Computed values

r2SCAN run on TiTa2O4N2 in P-1, (121) surface plane finished: ionization potential = 6.72 eV
r2SCAN run on copper aluminium ditelluride (CuAlTe2) in P-4m2, (001) surface plane finished: ionization potential = 4.73 eV
r2SCAN run on Sr3Ge2O7 in I4/mmm, (001) surface plane finished: ionization potential = 3.79 eV
r2SCAN+rVV10 run on In5AsP4 in I-4, (210) surface finished: ionization potential = 5.35 eV
r2SCAN+rVV10 run on MgAl2Te4 in I-4, (100) surface plane finished: ionization potential = 5.64 eV
r2SCAN run on orthorhombic LaScO3 in Pnma, (100) surface finished: ionization potential = 5.81 eV
r2SCAN+rVV10 run on Tl2Sn2S5 in C2/c, (11-1) surface plane finished: ionization potential = 5.70 eV
r2SCAN run on La2BeO4 in Pnma, (011) surface finished: ionization potential = 5.13 eV
r2SCAN+U run on Ba2NiWO6 in Fm-3m, (111) surface finished: ionization potential = 4.62 eV
r2SCAN run on aluminum(III) oxide (Al2O3) in Cmc21, (110) surface plane finished: ionization potential = 8.64 eV
r2SCAN+rVV10 run on stannic fluoride (SnF4) in I4/mmm, (001) surface plane finished: ionization potential = 11.32 eV
r2SCAN run on Y7ZrW4N16 in R-3m, (10-11) surface finished: ionization potential = 4.36 eV
r2SCAN+U+rVV10 run on manganese hexafluorozirconate (MnZrF6) in R-3, (01-12) surface plane finished: ionization potential = 7.62 eV
r2SCAN run on Li2Ca3O4 in R-3m, (10-17) surface finished: ionization potential = 4.27 eV
r2SCAN run on AcAlO3 in Pm-3m, (211) surface plane finished: ionization potential = 6.16 eV
r2SCAN run on Mg2NiO3 in P-3m1, (10-12) surface plane finished: ionization potential = 4.44 eV